[HSE06] Mg3MnZn2O6 (space group P3m1), P3m1 order with 25% unlike pairs (remark: not the ground state): largest atomic spin magnetic moment = 4.010 μB
[r2SCAN] CrInRb2F6 (space group Fm-3m, #225): largest atomic spin magnetic moment = 2.900 μB
[PBEsol] CdNi2Br6, sheet, +2% uniaxial strain in its plane, at right angles to a shortest lattice vector: largest atomic spin magnetic moment = 1.342 μB, E_strain = 1.739 meV per atom, 2D uniaxial stress σ (positive in tension) = 0.769 N/m
[PBE+U] Zn6Gd2Si3 (space group P-62m, #189): largest atomic spin magnetic moment = 6.930 μB
[HSE06] perovskite CoSrO3, (001)-plane biaxial strain: -1.6%: largest atomic spin magnetic moment = 2.026 μB [observed: unstrained CoSrO3 (cubic perovskite, Pm-3m): ordered moment 2.1 μB (polycrystal, for Co, electrochemical synthesis)]
[r2SCAN] AgCr4NaO8 (space group Pmmn, #59): largest atomic spin magnetic moment = 2.730 μB
[PBE+U] ZnEuSi2 (space group I41/amd, #141): largest atomic spin magnetic moment = 6.680 μB
[HSE06] CrNaSe2 (space group C2/m, #12), at 2 GPa (remark: not the ground state): largest atomic spin magnetic moment = 3.151 μB [observed: CrNaSe2 (R-3m) at ambient pressure: ordered moment 2.3 μB (for Cr, neutron diffraction)]
[HSE03] NbFePb2O6 (space group P4/mmm, #123): largest atomic spin magnetic moment = 4.253 μB [observed: PbFe0.5Nb0.5O3 (alloy, rhombohedral perovskite, R3): ordered moment 0.8 μB (polycrystal, for Fe, 77 K, neutron diffraction)]
[HSE06] tetragonal FeTe (space group P4/nmm): largest atomic spin magnetic moment = 2.982 μB [observed: ordered moment 2.3 μB (for Fe, approximate)]
[vdW-DF-C09] FeCoF4 (space group Cmmm): largest atomic spin magnetic moment = 3.732 μB
[HSE06] H4MnO2BrCl (space group Cm, #8), uniaxial strain ε = +1% along [010]: largest atomic spin magnetic moment = 4.599 μB
[PBEsol] AlRuBi2O6 (space group Fm-3m, #225), at 6 GPa (remark: doubtful): largest atomic spin magnetic moment = 0.380 μB
[PBE0] Mn2K2RbF7 (space group I4/mmm, #139), (001)-plane biaxial strain: +1% (remark: not the ground state): largest atomic spin magnetic moment = 4.239 μB
[PBE+U] Sn4Ni3CdO12 (space group Im-3, #204): largest atomic spin magnetic moment = 1.780 μB
[PBE+U] CoAg2F5 (space group C2/c, #15): largest atomic spin magnetic moment = 3.190 μB